First-principles data

Crystal; Space group; Method; Remark; Formation enthalpy [eV atom⁻¹]
Rb2Mg2PAs; P4mm; PET-OMAD-S (machine-learned potential); -; -0.65
TiMo5Si4; P4/mmm, #123; BEEF-vdW; -; -0.14
CuNbAl2; P4/mmm, #123; HSE06; doubtful: it includes the strain energy of another functional's geometry; -0.42
ordered Cd0.25Hg0.5Zn0.25Te0.75S0.25; Cm, #8; PBEsol; -; -0.28
Fr2MnI2Cl4; I4/mmm; PBEsol; -; -1.35
Ba3NAs; P6_3/mmc, #194; r²SCAN; -; -1.02
Sn3TiS2Se3; P3m1; r²SCAN; doubtful: it includes the strain energy of another functional's geometry; -0.50
ordered K2Te0.5Se0.5; P4/mmm, #123; RPA@r2SCAN; -; -1.25
AgCuCdSnSe4; I-4, #82; vdW-DF3-opt1; doubtful: it includes the strain energy of another functional's geometry; -0.30
Lu2SbTe; P4/mmm, #123; PBEsol; -; -1.11
Ca2HgNSb; P4/mmm, #123; r²SCAN; -; -0.72
ZrTaTi2Si4; Pm, #6; optPBE-vdW; -; -0.63